{"formula": "gas-phase dissociative ionization e⁻ + SnMe2Br2 → SnMeBr2⁺ + CH3 + 2 e⁻", "xc": "CCSD(T)//ωB97X-D3(BJ)", "remark": "not checked against measurements", "thermochemical onset at 0 K [eV]": 10.46}
{"formula": "the gas-phase ion-pair formation e⁻ + BH2(NHtBu) → BH2⁻ + NHtBu⁺ (rearranged) + e⁻", "xc": "B2GP-PLYP-D3(BJ)//ωB97X-D3(BJ)", "remark": "not checked against measurements; a ground state's spin is unsure", "thermochemical onset at 0 K [eV]": 10.56}